Q: What does DFT-PBEsol give for the band of the antisymmetric Si-O stretch of O bonded to two Si (mixed with the Si-O stretch of OH bonded to Si; the lower in wavenumber of 2 such; one mode per cell) at the reacting site after the step O-H* + O-SiMe2(NMe2)* → (O)2SiMe2* + HNMe2 (earlier: SiMe2(NMe2)2 binds at O-H and loses NMe2 as HNMe2) on amorphous SiO2 with 4.1 OH per nm² (1.5 nm² cell) (remark: not checked against measurements; one small patch, and a learned potential made the glass; the product may have lower forms; rough, from few k-points)?
A: The total in-plane IR intensity per cell (both components added) is 430 km/mol.

Task: estimate the DFT-PBEsol result for the band of the scissor of SbH2 bonded to Ge (one mode per cell) at the reacting site after the step SbH3(g) → SbH2* + H* (at the two atoms of one dimer (bare Ge and bare Ge)) on otherwise H-covered Si(001)-2×1 (2.4 nm² cell) (remark: not checked against measurements; the product may have lower forms; rough, from few k-points).
Answer: total in-plane IR intensity per cell (both components added) 40 km/mol